Computed values

ZnInGaO₄ (indium gallium zinc oxide) (R3m), Auᵢ
functional: hybrid DFT (HSE06)
remark: further charges may be stable
(3+/+) transition level above the valence band: 0.83 eV
(3+/+) transition level below the conduction band: 2.20 eV
(+/0) donor level above the valence band: 3.00 eV
(+/0) donor level below the conduction band: 0.03 eV

ZnTe (zinc telluride), Crᵢ
functional: hybrid DFT (HSE06)
remark: further charges may be stable
(2+/+) double donor level above the valence band: 0.18 eV
(2+/+) double donor level below the conduction band: 2.14 eV